GGA-PBEsol gives the phosphorus–carbon complex (P_S–C_S) in 2H-molybdenum disulphide in P6₃/mmc (2H stacking, experimental cell dimensions, defect charge -1, trigonal C3v configuration) a mean distance from C to 3 Mo neighbours (for the defect's C) of 2.014 Å and a bond length P-C (at the defect) of 2.094 Å.